AgIr on amorphous SiO2 was studied in r²SCAN with HSE06 band edges (remark: a learned potential made the glass; doubtful), where its p-type SBH equals 5.243 eV. Pm-3m Ti3AlC(110) on Pbcn MgTe2O5(001) was studied in r²SCAN+rVV10 (remark: this method failed a lab check: work of separation), where its work of separation W$_{sep}$ equals 5.25 J/m².